Mn3FeCr8O16 [Cm] / HSE06 / calculated band gap Eg 2.88 eV
Y2Co2NiB6 [Cmmm] / r2SCAN / modulus of elasticity in shear 153 GPa / Young's modulus E 367 GPa / Poisson ratio 0.20 / density 6.10 g cm⁻³ / bulk modulus (K) 206 GPa / Ranganathan–Ostoja-Starzewski anisotropy index 0.07